Simulation summary

## ordered W₀.₂Mo₀.₈S₂ (Cm), biaxially strained by +3% in the (100) plane
PBE+D3(BJ) results
reciprocal of the direction-averaged inverse hole effective mass: 0.682 m_0
strain energy per atom: 15.13 meV atom⁻¹
half-trace of the in-plane stress tensor (compression negative): 4.533 GPa

## Cd₂CsKN₄Y₂ (I4̄2m), biaxially strained by -0.8% in the (001) plane
PBEsol results
remark: doubtful: the gap is so narrow that the bands may be inverted
reciprocal of the direction-averaged inverse hole effective mass: 1.577 m_0

## GaIn₃SSe₃, nanosheet, ε_biax = -2.4% in plane
PBE results
reciprocal of the direction-averaged inverse hole effective mass: 0.282 m_0

## YCrO3 (Pnma), +1% biaxial strain in the (100) plane
r²SCAN results
remark: not the ground state
reciprocal of the direction-averaged inverse hole effective mass: 2.674 m_0
highest spin magnetic moment among all atomic sites: 2.829 μ_B
strain energy per atom: 2.069 meV atom⁻¹
half-trace of the in-plane stress tensor (compression negative): 3.204 GPa
experiment: unstrained YCrO3 (orthorhombic perovskite, Pnma): ordered moment = 3 μB (for Cr, neutron diffraction)

## K₂NbO₆Ta (P4mm), biaxially strained by +1% in the (001) plane
vdW-DF-C09 results
remark: doubtful
reciprocal of the direction-averaged inverse hole effective mass: 1.417 m_0

## CSi (P3m1), +3% uniaxial deformation along [0001], cell otherwise fixed
PBEsol results
reciprocal of the direction-averaged inverse hole effective mass: 0.599 m_0
strain energy per atom: 15.21 meV atom⁻¹
axial stress under uniaxial loading (tensile positive): 15.34 GPa
experiment: unstrained CSi (phase not stated): hole mass = 1 m_e (mean value)

## SrAl2B2O7 (R32)
r²SCAN+rVV10 results
remark: doubtful
reciprocal of the direction-averaged inverse hole effective mass: 4.543 m_0

## BrCl₃Cs₂Rb₂ (P4mm)
PBEsol results
remark: doubtful
reciprocal of the direction-averaged inverse hole effective mass: 1.827 m_0

## ordered AlAs₀.₅Sb₀.₅ (P4̄m2)
LDA results
reciprocal of the direction-averaged inverse hole effective mass: 0.159 m_0

## ordered Ge₀.₅Si₀.₅O₂ (P6₃), biaxially strained by -1% in the (0001) plane
PBE results
reciprocal of the direction-averaged inverse hole effective mass: 2.158 m_0
strain energy per atom: 0.873 meV atom⁻¹
half-trace of the in-plane stress tensor (compression negative): -0.728 GPa

## Ca2ZrPbO6 (P4/mmm)
PBEsol results
remark: doubtful
reciprocal of the direction-averaged inverse hole effective mass: 1.232 m_0

## AlInO₆Sc₂ (R3), biaxially strained by -2% in the (0001) plane
r²SCAN results
remark: doubtful
reciprocal of the direction-averaged inverse hole effective mass: 2.538 m_0

## BCl₂O₃RbZn₂ (R32)
AM05 results
reciprocal of the direction-averaged inverse hole effective mass: 2.063 m_0

## Ge₂N₄Si (Cc), biaxially strained by +3% in the (100) plane, cell otherwise fixed
PBEsol results
remark: doubtful
reciprocal of the direction-averaged inverse hole effective mass: 1.429 m_0
strain energy per atom: 29.66 meV atom⁻¹

## β-NaFeO2-type MgN₂Si, biaxially strained by +1.6% in the (001) plane
mBJ results
reciprocal of the direction-averaged inverse hole effective mass: 1.624 m_0

## ordered Sc₀.₅Al₀.₅N (P3m1), -3.6% uniaxial deformation along [112̄0], cell otherwise fixed
PBEsol results
reciprocal of the direction-averaged inverse hole effective mass: 3.893 m_0
strain energy per atom: 14.42 meV atom⁻¹
axial stress under uniaxial loading (tensile positive): -10.59 GPa

## ordered Ga₀.₅Al₀.₅N (P3m1), biaxially strained by +1% in the (0001) plane
r²SCAN results
reciprocal of the direction-averaged inverse hole effective mass: 0.558 m_0

## ordered MoS₀.₂₅Se₁.₇₅ (P3m1)
PBE+D3(BJ) results
reciprocal of the direction-averaged inverse hole effective mass: 1.071 m_0

## ordered Ge₀.₂₅Si₀.₇₅ (Pmm2), under 4 GPa pressure
r²SCAN results
reciprocal of the direction-averaged inverse hole effective mass: 0.198 m_0

## Ce3HfO8 (P4/mmm)
PBE results
remark: doubtful
reciprocal of the direction-averaged inverse hole effective mass: 1.520 m_0

## ordered AlSb₀.₂₅As₀.₇₅ (P4̄3m)
PBE results
reciprocal of the direction-averaged inverse hole effective mass: 0.193 m_0

## As₂Ga₃P (Imm2)
revPBE results
reciprocal of the direction-averaged inverse hole effective mass: 0.140 m_0

## Hf₂O₈SiSn (I4̄m2)
r²SCAN results
remark: doubtful
reciprocal of the direction-averaged inverse hole effective mass: 4.000 m_0

## spinel N₄Si₃
PBE results
reciprocal of the direction-averaged inverse hole effective mass: 0.758 m_0